First-principles data

Crystal; System; Theory; Remark; Height of the middle anion above the metals' mean at s = 0.27 Å [Å]; Height of the middle anion above the metals' mean at s = 0.54 Å [Å]; Height of the middle anion above the metals' mean at s = 0.82 Å [Å]; Height of the middle anion above the metals' mean at s = 1.11 Å [Å]; Height of the middle anion above the metals' mean at s = 1.4 Å [Å]; Height of the middle anion above the metals' mean at s = 1.71 Å [Å]
single layer of Ga2Se3 adopting an α-In2Se3-type lattice; at -4% biaxial strain, uniform polarization reversal at fixed lattice, starting with the fourfold metal below and sixfold above, s is the path length over all atoms; r2SCAN+rVV10; not checked against measurements; 0.34; 0.32; 0.29; 0.25; 0.19; 0.12